Computed values

When the reaction CH3O* → HCHO* + H* on Al/Ir-terminated IrAl(110) is calculated with harmonic transition-state theory on RPBE//rev-vdW-DF2, the log10 of the forward rate coefficient in s⁻¹ at 200 °C is 2.9, the log10 of the forward rate coefficient in s⁻¹ at 300 °C is 4.6, the log10 of the forward rate coefficient in s⁻¹ at 400 °C is 5.7 and the log10 of the reverse rate coefficient in s⁻¹ per surface site at 300 °C, for unit coverages of the reacting species is 5.0. When the elementary step CH2CCCH* + * → CH2CC* + CH* on Rh(211) is calculated with harmonic transition-state theory on rev-vdW-DF2 (remark: this method missed its lab check on barriers), the log10 of the forward rate coefficient in s⁻¹ at 200 °C is 1.2, the log10 of the forward rate coefficient in s⁻¹ at 300 °C is 3.3, the log10 of the forward rate coefficient in s⁻¹ at 400 °C is 4.8 and the log10 of the reverse rate coefficient in s⁻¹ per surface site at 300 °C, for unit coverages of the reacting species is -2.1. We ran harmonic transition-state theory on optB88-vdW//rev-vdW-DF2 on the formation of CH2* and an adsorbed nitrogen atom from CH2N* on nitrogen-terminated ε-TaN(10-11) (remark: the same calculation in rev-vdW-DF2 missed its lab check on barriers) and found that its log10 of the forward rate coefficient in s⁻¹ at 200 °C is -2.2, its log10 of the forward rate coefficient in s⁻¹ at 300 °C is 0.6, its log10 of the forward rate coefficient in s⁻¹ at 400 °C is 2.5 and its log10 of the reverse rate coefficient in s⁻¹ per surface site at 300 °C, for unit coverages of the reacting species is -5.1. We ran harmonic transition-state theory on optB88-vdW//rev-vdW-DF2 on the elementary step N2H4* → NH2NH* + H* at the Hf/N-terminated (100) surface of HfN (remark: the same calculation in rev-vdW-DF2 missed its lab check on barriers; the program warned about an electronic state; the barrier may be too low, as DFT didn't follow the whole path) and found that its log10 of the forward rate coefficient in s⁻¹ at 200 °C is 6.6, its log10 of the forward rate coefficient in s⁻¹ at 300 °C is 7.7, its log10 of the forward rate coefficient in s⁻¹ at 400 °C is 8.4 and its log10 of the reverse rate coefficient in s⁻¹ per surface site at 300 °C, for unit coverages of the reacting species is -2.4. We ran harmonic transition-state theory on optB88-vdW//rev-vdW-DF2 on the reaction Al(Me-amd)* → Al* + Me-amd* on Al/Ni-terminated NiAl(110) (Me-amd: N,N'-dimethylacetamidinate) (remark: the same calculation in rev-vdW-DF2 missed its lab check on barriers; the saddle has no imaginary mode on a rigid slab; DFT didn't follow the whole path) and found that its log10 of the forward rate coefficient in s⁻¹ at 200 °C is -2.3, its log10 of the forward rate coefficient in s⁻¹ at 300 °C is -0.1, its log10 of the forward rate coefficient in s⁻¹ at 400 °C is 1.5 and its log10 of the reverse rate coefficient in s⁻¹ per surface site at 300 °C, for unit coverages of the reacting species is 10.1. We ran harmonic transition-state theory on r²SCAN+rVV10//rev-vdW-DF2 on the reaction HCl* → Cl* + H* on Ni/Si-terminated NiSi(111) precovered with 3.5 Cl per nm² (1.16 nm² cell) (remark: the same calculation in rev-vdW-DF2 missed its lab check on clean surfaces' barriers) and found that its log10 of the forward rate coefficient in s⁻¹ at 200 °C is 9.0, its log10 of the forward rate coefficient in s⁻¹ at 300 °C is 9.5, its log10 of the forward rate coefficient in s⁻¹ at 400 °C is 9.8 and its log10 γ (reaction probability per gas-phase collision with the surface, no blocking by the layer, 300 °C) is -2.6. When the reaction Ru(Me-amd)2(CO)2* → Ru(Me-amd)(CO)2* + Me-amd* on Ru(0001) precovered with 5.0 H per nm² (1.59 nm² cell, Me-amd: N,N'-dimethylacetamidinate) is calculated with harmonic transition-state theory on r²SCAN+rVV10//rev-vdW-DF2 (remark: the same calculation in rev-vdW-DF2 missed its lab check on clean surfaces' barriers; the search may have missed a lower arrangement of the layer; DFT didn't follow the whole path; may be too fast, as any rise to the separated fragments isn't counted), the log10 of the forward rate coefficient in s⁻¹ at 200 °C is 11.3, the log10 of the forward rate coefficient in s⁻¹ at 300 °C is 11.7, the log10 of the forward rate coefficient in s⁻¹ at 400 °C is 12.0 and the log10 γ (reaction probability per gas-phase collision with the surface, no blocking by the layer, 300 °C) is 0.0. We ran harmonic transition-state theory on RPBE//rev-vdW-DF2 on the reaction CH2N* → HCN* + H* on Ni-terminated δ-Ni2Si(100) (axes b < a < c) and found that its log10 of the forward rate coefficient in s⁻¹ at 200 °C is 6.2, its log10 of the forward rate coefficient in s⁻¹ at 300 °C is 7.4, its log10 of the forward rate coefficient in s⁻¹ at 400 °C is 8.3 and its log10 of the reverse rate coefficient in s⁻¹ per surface site at 300 °C, for unit coverages of the reacting species is 8.7. When the Langmuir–Hinshelwood reaction between C6H6* and O* giving cyclo[CCHCHCHCHCH]* and OH* on Mo(321) is calculated with harmonic transition-state theory on optB88-vdW//rev-vdW-DF2 (remark: the same calculation in rev-vdW-DF2 missed its lab check on barriers), the 200 °C forward rate constant per site at unit coverages, log10(k/s⁻¹) is -0.8, the 300 °C forward rate constant per site at unit coverages, log10(k/s⁻¹) is 1.7, the 400 °C forward rate constant per site at unit coverages, log10(k/s⁻¹) is 3.4 and the log10 of the reverse rate coefficient in s⁻¹ per surface site at 300 °C, for unit coverages of the reacting species is 6.7. When the reaction SiFCH3* → CH3* + SiF* on Ir(111) is calculated with harmonic transition-state theory on optB88-vdW//rev-vdW-DF2 (remark: the same calculation in rev-vdW-DF2 missed its lab check on barriers), the log10 of the forward rate coefficient in s⁻¹ at 200 °C is 6.9, the log10 of the forward rate coefficient in s⁻¹ at 300 °C is 7.8, the log10 of the forward rate coefficient in s⁻¹ at 400 °C is 8.4 and the log10 of the reverse rate coefficient in s⁻¹ per surface site at 300 °C, for unit coverages of the reacting species is 6.7. When H atom transfer from adsorbed SiH2I2 to the Si-terminated (112) surface of tetragonal MoSi2, leaving SiHI2* is calculated with harmonic transition-state theory on r²SCAN+rVV10//rev-vdW-DF2 (remark: the same calculation in rev-vdW-DF2 missed its lab check on barriers), the log10 of the forward rate coefficient in s⁻¹ at 200 °C is 10.0, the log10 of the forward rate coefficient in s⁻¹ at 300 °C is 10.4, the log10 of the forward rate coefficient in s⁻¹ at 400 °C is 10.7, the log10 of the reverse rate coefficient in s⁻¹ per surface site at 300 °C, for unit coverages of the reacting species is -1.3 and the common logarithm of the reaction probability per molecule striking the surface from the gas at 300 °C is -1.1. We ran harmonic transition-state theory on optB88-vdW//rev-vdW-DF2 on the surface reaction AlH(CH3)2Cl* + Cu* → Al(CH3)2Cl* + CuH* on the Al-terminated (001) surface of θ-CuAl2 (remark: the same calculation in rev-vdW-DF2 missed its lab check on barriers; an adsorbate has partly split; the surface itself rearranges) and found that its 200 °C forward rate constant per site at unit coverages, log10(k/s⁻¹) is 8.0, its 300 °C forward rate constant per site at unit coverages, log10(k/s⁻¹) is 9.0 and its 400 °C forward rate constant per site at unit coverages, log10(k/s⁻¹) is 9.6.